{"formula": "β-tridymite SiO2", "sg": "P63/mmc", "case": "+2.4% uniaxial strain along [11-20]", "xc": "LAK", "conduction-band effective mass [mₑ]": 0.60, "lab value": "SiO2 (amorphous): electron mass 0.5 m_e (film, tunnelling effective mass, thermally grown thin oxide, Fowler-Nordheim tunnelling)"}
{"formula": "InGaAl2O6", "sg": "R3", "case": "+1% biaxial strain in the (0001) plane", "xc": "DFT-PBE", "conduction-band effective mass [mₑ]": 0.27}
{"formula": "AlCu2O4Sc", "sg": "C2/m", "xc": "DFT (LDA)", "remark": "doubtful", "orientationally averaged effective hole mass (harmonic average) [mₑ]": 1.053}
{"formula": "NbWGe2Si2", "sg": "Amm2", "xc": "DFT-PBEsol", "density of states N(E) averaged over approximately EF ± 0.2 eV [states/eV per atom]": 0.269}
{"formula": "AsO7SbSi", "sg": "P63", "case": "(11-20)-plane biaxial strain: +2.4%, cell clamped out of plane", "xc": "DFT-PBE", "calculated bandgap energy [eV]": 1.9}
{"formula": "ordered RbCl0.8I0.2", "sg": "P4/mmm", "xc": "PBE0@PBE", "calculated bandgap energy [eV]": 5.6}
{"formula": "ordered SrZrS0.5Se2.5", "sg": "Amm2", "xc": "SevenNet-l3i5 (machine-learned potential)", "V/N [Å3/atom]": 28}
{"formula": "TiMoNi3Al3", "sg": "R3m", "xc": "PET-OMat-S (machine-learned potential)", "K0 [GPa]": 151}
{"formula": "S4SiSn2", "sg": "P21/c", "case": "+4.5% [010] uniaxial strain", "xc": "rev-vdW-DF2", "E_strained − E_unstrained [meV/atom]": 3.382, "axial stress under uniaxial loading (tensile positive) [GPa]": 1.021}
{"formula": "LaO8Ta2Y", "sg": "C2", "case": "(100) plane strained biaxially by -2.4%", "xc": "DFT-PBEsol", "length of lattice vector a [Å]": 7.030, "b-axis lattice constant [Å]": 10.86, "cell length c [Å]": 4.965, "density [g/cm3]": 7.987, "mean nearest-neighbor separation [Å]": 1.974, "d_min(Ta–first shell) [Å]": 1.865}
{"formula": "ordered Mo0.25W0.75S2", "case": "2D form", "xc": "DFT-PBEsol", "orientationally averaged effective hole mass (harmonic average) [mₑ]": 0.447}
{"formula": "PtS2", "case": "2D form", "xc": "DFT-r2SCAN", "IP [eV]": 6.6}